Rh(EtCp)(cod) adsorbed on Rh(111), cod: 1,5-cyclooctadiene
functional: rev-vdW-DF2
shortest C-Rh distance (adsorbate C, surface Rh): 2.23 Å
length of the longest C-C bond within the adsorbed species: 1.54 Å
r_max(Rh–C), adsorbate-internal bonds: 2.37 Å